We ran optB86b-vdW on CrIrTe in #63 (at a pressure of 4 GPa) and found that its electronic density of states near the Fermi level (within about 0.2 eV) is 0.433 states/eV per atom.
We ran HSE12s on C4OS5 in #7 and found that its m_e* is 1.46 m₀.
When AuAg2Sn2 in #51 (same cell size and shape as AuCo2Sn2) is calculated with DFT (LDA), the electronic density of states near the Fermi level (within about 0.2 eV) is 0.311 states/eV per atom.
We ran PBE0 on Cs3InF6 in #225 and found that its calculated smallest valence-to-conduction band gap at the same k-point is 8.418 eV.